First-principles data

At the GW (G₀W₀@HSE06) level, monoclinic H2HgF4 (C2/m) (at 6 GPa) shows a computed smallest direct gap of 6.396 eV. According to HSE, orthorhombic Rb2PdS2 (Immm) (+1% uniaxial strain along [100]) has a computed smallest direct gap of 2.761 eV. At the HSE level, orthorhombic InGa6As5Sb2 (Imm2) (-2% biaxial strain in the (001) plane) shows a computed smallest direct gap of 0.580 eV. According to r2SCAN+D3(BJ), tetragonal K2SrSnS4 (I-42m) (-1.5% biaxial strain in the (001) plane) has a computed smallest direct gap of 2.987 eV. According to DD-r2SCANH, γ-triphosphorus pentanitride has a computed smallest direct gap of 5.517 eV. At the r²SCAN level, monoclinic NaLi3Be2S4 (Cm) (at 2 GPa) shows a computed smallest direct gap of 4.704 eV. At the HSE level, zinc-blende beryllium selenide (at 10 GPa) shows a computed smallest direct gap of 6.030 eV. In the lab, BeSe (zincblende, F-43m) at ambient pressure shows a smallest direct gap of 5.5 eV (direct gap at zone centre). According to GW (G₀W₀@r2SCAN), tetragonal BaYSe2F (P4/mmm) (-2% biaxial strain in the (001) plane) has a computed smallest direct gap of 3.331 eV. At the DD-PBE0 level, rhombohedral ScFBrI (R3m) shows a computed smallest direct gap of 3.051 eV. At the HSE level, monoclinic Cd4MgBeSe5Te (Cm) shows a computed smallest direct gap of 1.766 eV. According to r2SCAN+D3(BJ)-ATM, rhombohedral In4GaP2As3 (R3m) has a computed smallest direct gap of 0.316 eV. At the HSE level, rhombohedral ZnAl4As4S (R3m) shows a computed smallest direct gap of 2.316 eV.